First-principles data

crystal, space group, system, method, remark, result
β-gallium sesquioxide, -, "F-vacancy pair (F_O–V_Ga), charge -1, spin 1/2, on the Ga site with 4 O at a mean 1.84 Å and the O site with 3 Ga at a mean 1.91 Å, about Cs symmetry, nucleus: O with 4 Ga at 1.88 to 2.10 Å, 2.73 Å from the atom with the most spin, mean of 2 alike", r2SCAN on HSE06 geometries, -, quadrupolar coupling constant χ of oxygen-17 -2.15 MHz; Voronoi spin population of the atom 0.030 electrons
W2C, P-31m, "Cu migration by the vacancy mechanism, on W's site, paired with a vacancy of W", optB86b-vdW on r2SCAN geometries, not checked against measurements; activation energies built on it missed their lab check, "diffusion barrier along [001] 2.68 eV; upper-bound activation energy for migration in three dimensions 2.93 eV; maximum saddle-point energy of the dopant-moving jumps, with the lowest dopant–vacancy pair as zero 2.50 eV"
SrTiO₃–BaZrO₃ perovskite superlattice with (001) orientation, -, "1 and 1 cation planes in turn, stress-free, space group Pc, pseudocubic axes a ≤ b", DFT-PBEsol, "not checked against measurements; the cell is polar, so this may be a frozen ferroelectric's response; omits the quantum motion that keeps real SrTiO3 non-polar", P_ion (formal charges) 18.3 μC cm⁻²
surface decomposition of SiFN(CH₃)₂* to SiN(CH₃)₂* + F* on the Si termination of Mo₃Si(110), -, -, harmonic transition-state theory on RPBE//rev-vdW-DF2, -, "log10 of the rate constant of the forward reaction in s⁻¹ at 200 °C 4.1; log10 of the rate constant of the forward reaction in s⁻¹ at 300 °C 5.6; log10 of the rate constant of the forward reaction in s⁻¹ at 400 °C 6.7; 300 °C reverse rate constant per site at unit coverages, log10(k/s⁻¹) 7.9"